Simulation summary

Pt1 Ru1 Sc2 [P4/mmm, no. 123] / r²SCAN / Vzz(Pt): -21.8 ×10²¹ V/m² / Pt-site field-gradient asymmetry parameter: 0.00
Au6 Pt1 Sc2 [C2/m, no. 12] / r²SCAN / Vzz(Pt): -20.5 ×10²¹ V/m² / Pt-site field-gradient asymmetry parameter: 0.61